DFT results

Y₂Co₂Zn₃ [C2/m]; r²SCAN; average atomic basin volume of yttrium from Bader analysis: 15.9 Å3; average atomic basin volume of cobalt from Bader analysis: 18.3 Å3; average atomic basin volume of zinc from Bader analysis: 17.9 Å3